Calculated properties

[harmonic transition-state theory on RPBE//rev-vdW-DF2] cyclo[C(CH(CH3)2)CHCHC(CH3)(O)CHCH]* + O* → cyclo[C(CH(CH3)2)CHCC(CH3)(O)CHCH]* + OH* on Ru(10-15) (remark: a much lower path may exist): log10 of the forward rate constant in s⁻¹ (200 °C, per site at unit coverages) = -8.3, log10 of the forward rate constant in s⁻¹ (300 °C, per site at unit coverages) = -4.6, log10 of the forward rate constant in s⁻¹ (400 °C, per site at unit coverages) = -2.1, log10 of the backward rate constant in s⁻¹ (300 °C, per site at unit coverages) = 0.6
[harmonic transition-state theory on optB88-vdW//rev-vdW-DF2] reaction H2* + F* → HF* + H* on Mo(110) precovered with 8.0 O per nm², in-plane cell area 1.12 nm² (remark: the same calculation in rev-vdW-DF2 missed its lab check on clean surfaces' barriers): log10 of the forward rate constant in s⁻¹ (200 °C, per site at unit coverages) = 0.4, log10 of the forward rate constant in s⁻¹ (300 °C, per site at unit coverages) = 2.1, log10 of the forward rate constant in s⁻¹ (400 °C, per site at unit coverages) = 3.3, log10 of the backward rate constant in s⁻¹ (300 °C, per site at unit coverages) = 9.4